Simulation summary

According to DFT-r2SCAN, ordered CuAlTe₁.₅Se₀.₅ (C2) has an ion-clamped dielectric constant (r²SCAN) of 8.12. At the DFT-r2SCAN level, ordered Mg₀.₂₅Hg₀.₅Cd₀.₂₅Te (I4̄2m) shows an ion-clamped dielectric constant (r²SCAN) of 8.90.